Calculations on Na2MgHfTe4 (P2/m) with DFT-r2SCAN yield a ρ_calc of 5.45 g/cc, an energy above the convex hull of competing phases of 23 meV atom⁻¹ and an atomization energy per atom of 3.49 eV atom⁻¹.
With r2SCAN-L, we obtain for Pd3S (Cmcm) a ρ_calc of 9.03 g/cc and a density of states at the Fermi level of 0.28 per eV per atom. Experiment gives Pd3S (orthorhombic high-temperature phase, Ama2) a density of 9.57 g/cm³ (quenched, X-ray).
Calculations on Rb2CoAs2O7 (P-42_1m) with r2SCAN+U yield a ρ_calc of 3.89 g/cc and an energy above the convex hull of competing phases of -4 meV atom⁻¹.
With DFT-r2SCAN, we obtain for Sc5Zr7Ni8Cu4Sn12 (Cm) a ρ_calc of 7.19 g/cc, an atomization energy per atom of 4.90 eV atom⁻¹ and a density of states at the Fermi level of 0.206 per eV per atom.
Calculations on Sn3Ta2NbS6 (P6_3) with r2SCAN+rVV10 yield a ρ_calc of 6.76 g/cc, an energy above the convex hull of competing phases of 25 meV atom⁻¹, an atomization energy per atom of 5.32 eV atom⁻¹ and a density of states at the Fermi level of 0.29 per eV per atom.
With DFT-r2SCAN, we obtain for Mn2Pd5Pb (C2/m) a ρ_calc of 11.06 g/cc, an energy above the convex hull of competing phases of 26 meV atom⁻¹, an atomization energy per atom of 4.13 eV atom⁻¹ and a density of states at the Fermi level of 0.19 per eV per atom.
With DFT-r2SCAN, we obtain for Hf2AlB6 (P6/mmm) a ρ_calc of 8.77 g/cc, an energy above the convex hull of competing phases of 62 meV atom⁻¹, an atomization energy per atom of 6.61 eV atom⁻¹ and a density of states at the Fermi level of 0.13 per eV per atom.
With r2SCAN+D4, we obtain for GaSe2 (P-1) a ρ_calc of 4.87 g/cc and an energy above the convex hull of competing phases of 89 meV atom⁻¹.
Calculations on AgHgCdTe3 (C2/m) with DFT-r2SCAN yield a ρ_calc of 6.78 g/cc, an energy above the convex hull of competing phases of 89 meV atom⁻¹, an atomization energy per atom of 2.06 eV atom⁻¹ and a density of states at the Fermi level of 0.45 per eV per atom.
With DFT-r2SCAN, we obtain for Na2Ba5Mg3H18 (R-3) a ρ_calc of 3.24 g/cc, an energy above the convex hull of competing phases of 50 meV atom⁻¹ and an atomization energy per atom of 2.59 eV atom⁻¹.
Calculations on Ti5ReO12 (P-1) with r2SCAN+U yield a ρ_calc of 4.99 g/cc and an energy above the convex hull of competing phases of 54 meV atom⁻¹.
Calculations on Cs2CeCuF6 (Fm-3m) with r2SCAN+U yield a ρ_calc of 5.12 g/cc and an energy above the convex hull of competing phases of 153 meV atom⁻¹.